Simulation summary

formula	system	functional	remark	result
polar Pca2₁ Hf0.5Zr0.5O2 containing Gd on 12.5% of cation sites together with compensating O-site vacancies on 3.12% of O sites	(111) layer strained biaxially by -2%, random alloy modelled by a single Hf14Zr14Gd4O62 SQS, no domain walls, long axis as 1 and polarization direction as 3, fluorite taken as the nonpolar reference	r2SCAN	not checked against measurements	piezoelectric tensor component e33 -0.98 C/m2; piezoelectric tensor component e31 -0.55 C/m2; piezoelectric tensor component e32 -1.09 C/m2; piezoelectric tensor component e15 0.10 C/m2; piezoelectric tensor component e24 0.69 C/m2
Y-substituted wurtzite Ga0.75Sc0.25N (2.08% cation-site substitution)	0 GPa, Ga35Sc12YN48 quasirandom supercell, single configuration, one polar domain	HSE06	not checked against measurements	piezoelectric tensor component e33 1.53 C/m2; piezoelectric tensor component e31 -0.50 C/m2; piezoelectric tensor component e15 -0.27 C/m2; effective piezoelectric stress coefficient e31,f of a clamped film -1.19 C/m2
calcium- and zirconium-codoped wurtzite AlN, with 8.33% and 8.33% of cation sites occupied, respectively	single-domain (0001) epitaxial film, -1% biaxial strain, alloy modeled by one Al40Ca4Zr4N48 SQS	PBEsol	not checked against measurements	piezoelectric tensor component e33 1.59 C/m2; piezoelectric tensor component e31 -0.73 C/m2; piezoelectric tensor component e15 -0.45 C/m2; effective piezoelectric stress coefficient e31,f of a clamped film -1.38 C/m2
calcium- and hafnium-codoped wurtzite AlN, with 16.7% and 16.7% of cation sites occupied, respectively	0 GPa, Al32Ca8Hf8N48 quasirandom supercell, single configuration, one polar domain	LDA	not checked against measurements	piezoelectric tensor component e33 1.99 C/m2; piezoelectric tensor component e31 -0.75 C/m2; piezoelectric tensor component e15 -0.35 C/m2; effective piezoelectric stress coefficient e31,f of a clamped film -1.90 C/m2